Calculated properties

## amorphous multicomponent oxide with In, Ga and Zn cations in a mole ratio of 1:2:1, Ga atom (bonded to 4 O; 3.27 Å from the defect) at interstitial H (charge +1; as a hydroxyl; nearest metals Zn at 2.3 Å, Ga at 2.5 Å, In at 2.7 Å, Zn at 2.8 Å and Ga at 3.0 Å)
r2SCAN results
remark: such values missed their lab check; a learned potential made the glass; includes a lasting rearrangement of the glass
quadrupole coupling C_Q of ⁷¹Ga: 16.1 MHz
field-gradient asymmetry η: 0.83

## Au self-diffusion along the Σ7 (321)[-111] symmetric tilt grain boundary in fcc Au
RPBE results
remark: the same calculation in r2SCAN missed its lab check
activation energy including any defect formation (along [-111]): 0.40 eV
activation energy including any defect formation (along [1-45]): 0.59 eV

## β-Si3N4(0001) with 6.0 NH2 and 6.0 NH per nm², reaction N-SiH2I* + NH2 → N-SiHI* + NH3 (hydrogen abstraction by a radical; following N-H* + SiH2I2 → N-SiH2I* + HI; the grafted Si is bonded to one NH of the surface), 1.50 nm² cell
HSE06-D3(BJ)//r2SCAN+rVV10 with a CCSD(T) cluster correction results
remark: not checked against measurements; no other adsorption site was searched
adsorption energy before reaction (negative if bound): -0.21 eV

## gas-phase dissociative electron attachment e⁻ + ZnH(NEtMe) → ZnH⁻ + NEtMe
PBE0-D3(BJ)//ωB97X-D3(BJ) results
remark: not checked against measurements
thermochemical threshold energy at 0 K: 2.07 eV

## a-InGaZnO4 model prepared by cooling at 3 K/ps, H atom (of a hydroxyl; nearest O at 0.969 and 2.21 Å; its O has Zn at 2.02 Å (which has 4 O), In at 2.15 Å (6 O), In at 2.46 Å (6 O)) at interstitial H (charge +1; as a hydroxyl; nearest metals Zn at 2.4 Å, In at 2.6 Å, In at 2.7 Å, In at 2.8 Å and In at 2.8 Å)
r2SCAN results
remark: such values missed their lab check, which had only other elements; a learned potential made the glass
quadrupole coupling C_Q of ²H: 0.289 MHz
field-gradient asymmetry η: 0.04

## amorphous multicomponent oxide with In, Ga and Zn cations in a mole ratio of 1:1:4, O atom (neighbours Zn at 2.01 Å (which has 4 O), In at 2.10 Å (5 O), Zn at 2.10 Å (5 O), In at 2.17 Å (5 O)), quenched sample no. 3, free of defects, convolved with a 1 eV broadening function, energies calibrated on the observed peak of ZnO
r2SCAN with half a core hole results
remark: such values missed their lab check; a learned potential made the glass
onset of the O K-edge absorption (where the cross-section reaches 0.25 Mb): 531.20 eV
centroid of the O K-edge absorption (over 528 to 548 eV): 538.80 eV
peak energy of the O K-edge absorption (1st of 4 peaks): 532.8 eV
peak energy of the O K-edge absorption (2nd of 4 peaks): 535.7 eV
peak energy of the O K-edge absorption (3rd of 4 peaks): 540.1 eV
peak energy of the O K-edge absorption (4th of 4 peaks): 544.6 eV

## the aqueous equilibrium [Sc(H2O)7]³⁺ ⇌ [Sc(OH)(H2O)5]²⁺ + H2O + H⁺
PBE0-D3(BJ)/SMD//B3LYP-D4 with 12 explicit outer waters results
remark: the same calculation in ωB97M-V/SMD missed its lab check; the method's mean absolute error on like measurements is 2.2 log units
pKa at 25 °C: -0.9

## monoclinic HfO2 (P21/c), interstitial Ru, net spin 0 μB at charge 0 and 1 μB at charge -1, in a metastable form at charge -1
DD-r2SCAN results
remark: one charge is never the lowest (negative U); such values missed their lab check
relaxation energy (charge 0, from the geometry of charge -1): 0.62 eV
Huang Rhys factor (charge 0, from the geometry of charge -1): 17
effective phonon energy (charge 0, along the 0/-1 configuration coordinate): 25 meV
relaxation energy (charge -1, from the geometry of charge 0): 0.54 eV
Huang Rhys factor (charge -1, from the geometry of charge 0): 14
effective phonon energy (charge -1, along the 0/-1 configuration coordinate): 24 meV

## Ir(111)-(2×2) with 0.25 ML of O in fcc sites, surface Ir atom (bonded to 9 Ir, and to F of the adsorbate; 1.2 Å below the adsorbate-free surface's top heavy atom; one of 3 alike) beside reacted NF3 (split into NO (with O from the slab, with no bond to the surface) and 3 × F (on Ir)), adsorption density 0.98 nm⁻²
r2SCAN on r2SCAN+rVV10 geometries results
remark: other products may be lower
Bader charge of Ir (ground state): 0.33 e
Bader charge of Ir (with the core hole, counting its charge): 0.14 e
range of the initial-state Ir 4f7/2 shifts over the like atoms (highest less lowest): 0.21 eV

## gaseous GaCl2(NMe2), name: dichloro(dimethylamido)gallium
ωB97M-V without VV10//ωB97X-D3(BJ) results
dipole moment: 2.61 D

## InF3(01-12), ligand transfer F* + SiCl4 → Cl* + SiFCl3, which hands Cl to a top In atom (originally bonded to 6 F), 1.17 nm² cell
r2SCAN+rVV10 results
remark: this method missed its lab check on barriers
activation barrier (from the adsorbed state): 0.34 eV
transition-state energy (relative to the separated reactants): -0.13 eV
reverse barrier (from the adsorbed products): 0.93 eV
overall barrier (largest rise from any state to a later one, desorption included): 0.34 eV

## α-In2Se3-structured In2S3 single layer, at +4% biaxial strain, uniform polarization reversal at fixed lattice, starting with the fourfold metal below and sixfold above, s is the path length over all atoms
r2SCAN+rVV10 results
remark: not checked against measurements
energy relative to the start at s = 2.11 Å: 82.5 meV per 5-atom cell
energy relative to the start at s = 2.4 Å: 83.4 meV per 5-atom cell

## Hf0.5Zr0.5O2 with the monoclinic P21/c structure, Be acceptors on 3.12% of the cation sublattice, O-site vacancies (1.56%) providing charge compensation, zero external stress, random alloy modelled by one Zr16Hf15BeO63 SQS
r2SCAN+rVV10 results
mean Born effective charge of Be: 2.03 e
mean Born effective charge of Hf: 5.16 e
mean Born effective charge of Zr: 5.22 e
mean Born effective charge of O: -2.59 e

## bare (001) face of tetragonal-phase SrTiO3, terminated by a SrO plane, etch step *OH + *OH → *O + H2O(g) (H2O forming from OH and a neighbouring OH; once the site has reacted with 2 HCl), in-plane supercell area: 1.21 nm2
r2SCAN+rVV10 results
remark: the initial surface may have a lower form
zero-point correction to the reaction energy (to the separated products): -0.10 eV

## gaseous HfCl4, 10 Pa in 100 Pa N2
ωB97M-V//PBE0-D3(BJ) results
remark: not checked against measurements
log10 of the equilibrium fraction of formula units that are monomers (100 °C): 0.0
log10 of the equilibrium fraction of formula units that are monomers (200 °C): 0.0
log10 of the equilibrium fraction of formula units that are monomers (300 °C): 0.0
log10 of the equilibrium fraction of formula units that are monomers (400 °C): 0.0

## MoO2F2* → MoO2F* + F* on Mo(110) already carrying 23.2 × 10¹⁴ B adatoms/cm², periodic surface cell of 1.12 square nanometres
RPBE//rev-vdW-DF2 results
energy of the transition state relative to the gas-phase reactant: 0.65 eV

## bare Ru(0001), reaction MoCl3* → MoCl2* + Cl* (further dissociation; following MoCl5 → MoCl4* + Cl* and then MoCl4* → MoCl3* + Cl*; the grafted Mo is bonded to four Ru of the surface), 1.01 nm² cell
RPBE//r2SCAN+rVV10 results
remark: not checked against measurements; other bonds change too
activation barrier (from the start of the path): 0.03 eV
reverse barrier: 0.85 eV

## gaseous BBr2I, name: dibromoiodoborane
CCSD(T)//ωB97X-D3(BJ) results
remark: not checked against measurements
vertical electron affinity: 0.52 eV
adiabatic electron affinity: 1.06 eV
anion vertical detachment energy: 1.93 eV

## additional copper atom in the amorphous Si2N2O matrix, midgap Fermi level
r2SCAN results
remark: not checked against measurements; a learned potential made the glass; the guest binds to a flaw of the glass in some cells
most stable charge state: 1 e

## Si(111):Cl with a single Cl on every topmost Si atom, In atom (in C2H6In; bonded to 2 C, and to Cl of the surface) of reacted InMe3 (split into C2H6ClIn (with Cl from the slab, with no bond to the surface) and CH3 (on Si)), adsorption density 0.87 nm⁻²
PBEsol ΔSCF on r2SCAN+rVV10 geometries results
remark: its lab check passed, but had no case like this; its calibration, in a metal, may not carry over; other products may be lower
core-level In 3d5/2 binding energy (from the vacuum level of the adsorbate-free surface, calibrated to one measured line): 450.12 eV

## gas-phase reaction [Mg(Me-amd)2]2 → 2 Mg(Me-amd)2, Me-amd: N,N'-dimethylacetamidinato
ωB97M-V//PBE0-D3(BJ) results
remark: not checked against measurements
dissociation enthalpy at 298 K: 134.2 kJ/mol
Gibbs energy of reaction at 298 K and 1 bar: 71 kJ/mol
Gibbs energy of reaction at 500 K and 1 bar: 26 kJ/mol
Gibbs energy of reaction at 700 K and 1 bar: -19 kJ/mol

## tetragonal TaAs (I41md)
PBEsol + non-self-consistent spin-orbit coupling on rescaled r2SCAN geometries results
remark: not checked against measurements
bulk ballistic conductance per area at 300 K (along [1-10]): 0.0357 ×10¹⁵ S/m²

## an isolated pair of neutral Kr and Au atoms, lowest electronic state found, spin-unrestricted
scalar-relativistic r2SCAN results
expectation value of S² (2.4 Å apart): 0.75
expectation value of S² (2.6 Å apart): 0.75
expectation value of S² (2.8 Å apart): 0.75
expectation value of S² (3 Å apart): 0.75

## Ta5GeB2 (I4/mcm), r2SCAN structure
PBEsol results
product ρλ of resistivity and mean free path (constant mean free path, along a): 18.0 ×10⁻¹⁶ Ω m²
product ρλ of resistivity and mean free path (constant mean free path, along c): 22.0 ×10⁻¹⁶ Ω m²
product ρλ of resistivity and mean free path (constant mean free path, from the conductivity's mean over directions): 19.2 ×10⁻¹⁶ Ω m²

## gas-phase dissociation AgCl(CNMe)⁺ → AgCl + CNMe⁺, CNMe: methyl isocyanide
ωB97M-V//ωB97X-D3(BJ) results
remark: not checked against measurements
dissociation energy at 0 K: 3.88 eV

## α-AlF3(01-12) decorated with a single added AlF3 unit, reaction Al(NMe3)* + NMe3(g) → Al(NMe3)2* at the added Al atom (originally bonded to 5 F), in-plane supercell area: 1.92 nm2
rev-vdW-DF2//r2SCAN+rVV10 results
remark: not checked against measurements; a state may be metastable
reaction energy of the ligand's uptake: -0.87 eV

## monoclinic ZrO2 (P21/c), mercury replacing zirconium, net spin moment: 0 μB for charge 0, 1 μB for charge -1, metastable defect configuration for charge -1
HSE06 results
remark: one charge is never the lowest (negative U); the host also self-traps holes; such energies were too low in their lab check
vertical emission energy if radiative (hole capture at charge -1): 2.58 eV
vertical photoionization energy (hole release from charge 0): 5.25 eV

## gadolinium-doped Hf0.5Zr0.5O2 in the polar Pca2_1 phase, Gd on 6.25% of cation sites with compensating V_O on 1.56% of O sites, (001) film, ε_xx = ε_yy = 0%, single SQS cell (Hf15Zr15Gd2O63)
r2SCAN+rVV10 results
effective coordination number of O: 3.4
mean bond length of O: 2.141 Å

## a-Ga-Zn-O (cation ratio Ga:Zn = 2:1), O atom (bonded to 4 Ga; 3.46 Å from the defect) at an O vacancy holding one H (charge -1; as H on metal; the missing O was bonded to 3 Ga; nearest metals Ga at 1.9 Å, Ga at 1.9 Å, Ga at 2.3 Å, Zn at 3.2 Å and Ga at 3.3 Å)
r2SCAN results
remark: such values missed their lab check; a learned potential made the glass; metals trap two of the electrons, and in HSE06 such forms are almost never as stable as charge +1
quadrupole coupling C_Q of ¹⁷O: 2.87 MHz
field-gradient asymmetry η: 0.42

## homogeneous gas-phase protolytic reaction between SiHCl3 and (CH3)3CNH2 producing SiCl3NHC(CH3)3 and H2
PBE0-D3(BJ)//ωB97X-D3(BJ) results
remark: the same calculation in ωB97M-V missed its lab check on activation energies
activation enthalpy at 298 K (from separated reactants, singlet path): 124.1 kJ/mol

## fluorinated bixbyite In2O3(111), with 3.4 F per nm², reaction In* + 3 F* + 2 C2H6(g) → In vacancy + InF(C2H5)2(g) + 2 HF(g) at a top In atom (originally bonded to 3 O and 3 F), 1.78 nm² cell
rev-vdW-DF2//r2SCAN+rVV10 results
remark: r2SCAN+rVV10 missed its lab check on which materials etch
overall reaction energy per atom removed: 6.82 eV

## amorphous In-Ga-Zn oxide (In:Ga:Zn = 2:2:1), O atom (bonded to 3 In and 1 Ga; 3.67 Å from the defect) at interstitial H (charge -1; as a hydroxyl; nearest metals Zn at 2.4 Å, Zn at 2.5 Å, In at 2.8 Å, In at 2.9 Å and In at 2.9 Å)
HSE06 on r2SCAN geometries results
remark: such values missed their lab check; a learned potential made the glass; metals trap two of the electrons, and in HSE06 such forms are almost never as stable as charge +1; includes a lasting rearrangement of the glass
quadrupole coupling C_Q of ¹⁷O: -2.03 MHz